Calculated properties

Crystal & Space group & Case & Functional & Result & expt. \\
\hline
InGa3S6 & P1, no. 1 & - & HSE06 & photon energy at which the absorption coefficient reaches 10 μm⁻¹ 4.151 eV; spectral reflectance at 589 nm 16.83 %; n(589 nm) 2.392; 589 nm extinction coefficient 0.000; n(193 nm) 2.698; 193 nm extinction coefficient 1.523 & - \\
ZnCd7SeTe7 & Pmm2, no. 25 & - & r2SCAN & photon energy at which the absorption coefficient reaches 10 μm⁻¹ 2.481 eV; spectral reflectance at 589 nm 25.83 %; n(589 nm) 3.046; n(193 nm) 1.779 & - \\
tellurium trioxide & R-3c, no. 167 & - & DD-PBE0 & photon energy at which the absorption coefficient reaches 10 μm⁻¹ 4.204 eV; spectral reflectance at 589 nm 12.02 %; n(589 nm) 2.061; 589 nm extinction coefficient 0.000; n(193 nm) 1.883; 193 nm extinction coefficient 0.837 & - \\
HgZn4SSe4 & F222 & - & HSE06 & photon energy at which the absorption coefficient reaches 10 μm⁻¹ 2.815 eV; spectral reflectance at 589 nm 24.12 %; n(589 nm) 2.907; 589 nm extinction coefficient 0.244; n(193 nm) 2.955; 193 nm extinction coefficient 1.949 & - \\
Mg2SbAsSe6 & R3 & - & r2SCAN+D3(BJ) & photon energy at which the absorption coefficient reaches 10 μm⁻¹ 1.878 eV; spectral reflectance at 589 nm 34.45 %; n(589 nm) 3.639; 589 nm extinction coefficient 0.828; n(193 nm) 2.242; 193 nm extinction coefficient 1.893 & - \\
Cd2Al8As7PS2 & Pm, no. 6 & - & r2SCAN0 & photon energy at which the absorption coefficient reaches 10 μm⁻¹ 4.388 eV; spectral reflectance at 589 nm 20.74 %; n(589 nm) 2.673; 589 nm extinction coefficient 0.000; n(193 nm) 2.765; 193 nm extinction coefficient 2.978 & - \\
Li10CuAgO8 & C2/m, no. 12 & - & r2SCAN & photon energy at which the absorption coefficient reaches 10 μm⁻¹ 2.105 eV; spectral reflectance at 589 nm 23.21 %; n(589 nm) 2.770; 589 nm extinction coefficient 0.467; n(193 nm) 1.501; 193 nm extinction coefficient 0.794 & - \\
Pb2Sn2SeTe2S & Pm, no. 6 & - & sX-LDA & photon energy at which the absorption coefficient reaches 10 μm⁻¹ 0.939 eV; spectral reflectance at 589 nm 65.86 %; n(589 nm) 5.118; 589 nm extinction coefficient 4.748; n(193 nm) 1.242; 193 nm extinction coefficient 1.808 & - \\
SnGeC5Si & I-4, no. 82 & - & r2SCAN & photon energy at which the absorption coefficient reaches 10 μm⁻¹ 3.515 eV; spectral reflectance at 589 nm 26.08 %; n(589 nm) 3.085; 589 nm extinction coefficient 0.076; n(193 nm) 3.369; 193 nm extinction coefficient 2.027 & - \\
germanium(IV) sulfide & P42/nmc, no. 137 & - & TPSS & photon energy at which the absorption coefficient reaches 10 μm⁻¹ 3.594 eV; spectral reflectance at 589 nm 22.77 %; n(589 nm) 2.823; n(193 nm) 2.078 & GeS2 (amorphous): refractive index = 2.1635 (at 532 nm) \\
CaSnGeP2 & R3m, no. 160 & - & LDA & photon energy at which the absorption coefficient reaches 10 μm⁻¹ 0.855 eV; spectral reflectance at 589 nm 47.07 %; 589 nm extinction coefficient 1.587; n(193 nm) 0.649; 193 nm extinction coefficient 2.088 & - \\
FeOsIn6 & Pmn21, no. 31 & - & HSE06 & photon energy at which the absorption coefficient reaches 10 μm⁻¹ 1.462 eV; spectral reflectance at 589 nm 44.11 %; n(589 nm) 4.590; 589 nm extinction coefficient 1.264; n(193 nm) 1.081; 193 nm extinction coefficient 2.861 & - \\
Ca6SnSiO2 & P4/mmm, no. 123 & - & PBE0 & photon energy at which the absorption coefficient reaches 10 μm⁻¹ 1.168 eV; spectral reflectance at 589 nm 31.94 %; n(589 nm) 3.123; 589 nm extinction coefficient 1.163; n(193 nm) 1.249; 193 nm extinction coefficient 1.819 & - \\
LaBiO2I2 & P4mm & - & HSE06+D3 & photon energy at which the absorption coefficient reaches 10 μm⁻¹ 3.932 eV; spectral reflectance at 589 nm 17.39 %; n(589 nm) 2.430; 589 nm extinction coefficient 0.000; n(193 nm) 2.448; 193 nm extinction coefficient 1.866 & - \\
Al5InGa6O18 & P1, no. 1 & - & r2SCAN & photon energy at which the absorption coefficient reaches 10 μm⁻¹ 4.963 eV; spectral reflectance at 589 nm 7.086 %; n(589 nm) 1.726; 589 nm extinction coefficient 0.000; n(193 nm) 1.846; 193 nm extinction coefficient 0.383 & - \\
Ca2MgS3 & Immm, no. 71 & - & optB88-vdW & photon energy at which the absorption coefficient reaches 10 μm⁻¹ 3.672 eV; spectral reflectance at 589 nm 18.66 %; n(589 nm) 2.521; 589 nm extinction coefficient 0.000; n(193 nm) 2.456; 193 nm extinction coefficient 1.845 & - \\
strontium stannate & Imma, no. 74 & Ba_Sr defect, 25% Ba doping & SG4 & photon energy at which the absorption coefficient reaches 10 μm⁻¹ 3.180 eV; spectral reflectance at 589 nm 16.21 %; n(589 nm) 2.346; 589 nm extinction coefficient 0.054; n(193 nm) 2.472; 193 nm extinction coefficient 0.813 & - \\
Rb2Al2SeS3 & P1, no. 1 & - & TASK & photon energy at which the absorption coefficient reaches 10 μm⁻¹ 6.368 eV; spectral reflectance at 589 nm 7.939 %; n(589 nm) 1.785; 589 nm extinction coefficient 0.000; n(193 nm) 2.421; 193 nm extinction coefficient 0.166 & - \\
BiInO3 & Pna21 & - & HSE06 & photon energy at which the absorption coefficient reaches 10 μm⁻¹ 4.330 eV; spectral reflectance at 589 nm 15.76 %; n(589 nm) 2.317; 589 nm extinction coefficient 0.000; n(193 nm) 2.250; 193 nm extinction coefficient 1.486 & - \\
Mg2Hg3SSe4 & Cm & - & M06-SX & photon energy at which the absorption coefficient reaches 10 μm⁻¹ 2.344 eV; spectral reflectance at 589 nm 22.73 %; n(589 nm) 2.748; 589 nm extinction coefficient 0.420; n(193 nm) 2.484; 193 nm extinction coefficient 1.145 & - \\
β-molybdenum disilicide & P6222, no. 180 & - & HSE03 & photon energy at which the absorption coefficient reaches 10 μm⁻¹ 1.539 eV; spectral reflectance at 589 nm 54.71 %; n(589 nm) 6.029; 589 nm extinction coefficient 1.960; n(193 nm) 2.776; 193 nm extinction coefficient 3.820 & MoSi2 (C11b, I4/mmm): refractive index = 4.734 (single crystal, at 590.4 nm, in the basal plane, ellipsometry) \\
CuGa2AsS2 & I-4m2 & In substituting for Ga, 1 in 10 & PBEsol & photon energy at which the absorption coefficient reaches 10 μm⁻¹ 1.542 eV; spectral reflectance at 589 nm 30.64 %; n(589 nm) 3.361; 589 nm extinction coefficient 0.605; n(193 nm) 1.632; 193 nm extinction coefficient 2.507 & - \\
Ge3Si3N8 & P-6 & C substituting for Ge, 1 in 6 & r2SCAN & photon energy at which the absorption coefficient reaches 10 μm⁻¹ 5.204 eV; spectral reflectance at 589 nm 13.32 %; n(589 nm) 2.149; 589 nm extinction coefficient 0.000; n(193 nm) 2.612; 193 nm extinction coefficient 0.587 & - \\
Th2Tl2Au2SeS5 & Amm2, no. 38 & - & r2SCAN & photon energy at which the absorption coefficient reaches 10 μm⁻¹ 2.492 eV; spectral reflectance at 589 nm 30.00 %; n(589 nm) 3.422; 589 nm extinction coefficient 0.025; n(193 nm) 1.846; 193 nm extinction coefficient 1.599 & - \\